According to r2SCAN, AuAlS2 (space group #166) (at 300 K) has a lattice thermal conductivity of 17 W/(m K), a κL (isotopically pure) of 17 W/(m K), a lattice thermal conductivity of a polycrystal with 100 nm grains of 9.3 W/(m K), a lattice heat diffusivity of 9.1 mm²/s, a volumetric heat capacity at constant volume of 1.86 MJ/(m³ K) and a mode-heat-capacity-weighted average anharmonic linewidth as a percentage of frequency of 1.6.
According to r2SCAN, B19 WIr has a λep of 0.50, a relative contribution of the three lowest phonon branches to λ of 32 %, a superconducting critical temperature Tc of 1.4 K, a Tc^aniso of 1.9 K, a superconducting transition temperature from the McMillan formula of 1.5 K and an Allen-Dynes superconducting critical temperature of 1.5 K.
According to r2SCAN, Ba2Cu3O4F2 (space group #139) has a vibrational free energy F_vib at T = 50 K of 45 meV atom⁻¹, a vibrational free energy F_vib at T = 100 K of 42 meV atom⁻¹, a vibrational free energy F_vib at T = 200 K of 26 meV atom⁻¹, a vibrational free energy F_vib at T = 298 K of 1 meV atom⁻¹, a vibrational free energy F_vib at T = 600 K of -117 meV atom⁻¹ and a vibrational free energy F_vib at T = 1000 K of -330 meV atom⁻¹.
According to r2SCAN, HfSnSi2O7 (space group #5) has a strongest infrared line wavenumber of 872 cm⁻¹, an integrated intensity of the strongest infrared absorption band of 2666 km/mol, a combined IR intensity of all vibrational modes of 11579 km/mol and a highest infrared-active longitudinal optical mode frequency of 1078 cm⁻¹.
At the r2SCAN + SOC level, conduction-band electrons in AuOF (space group #148) shows a S (300 K, doping 1e+18 cm⁻³) of -638 μV/K, a S (300 K, doping 1e+19 cm⁻³) of -440 μV/K, a S (300 K, doping 1e+20 cm⁻³) of -246 μV/K and a S (300 K, doping 1e+21 cm⁻³) of -73 μV/K.
At the r2SCAN level, BaTiN2 (space group P4/nmm) (at 300 K) shows a κph ∥ a of 10 W/(m K), a LTC along the b-axis of 10 W/(m K) and a lattice thermal conductivity along the c axis of 7.0 W/(m K).
According to HSE06 + SOC, electrons in HfTiO4 (space group Cmmm) has a S (600 K, doping 1e+18 cm⁻³) of -736 μV/K, a S (600 K, doping 1e+19 cm⁻³) of -538 μV/K, a S (600 K, doping 1e+20 cm⁻³) of -345 μV/K and a S (600 K, doping 1e+21 cm⁻³) of -172 μV/K.
At the r2SCAN+U level, YCo3O6 (space group #12) (at 300 K) shows a median heat-carrier speed in the most thermally conductive direction of 3.4 km s⁻¹ and a median lifetime of the phonons responsible for heat conduction along the easiest heat-flow direction of 9.3 ps.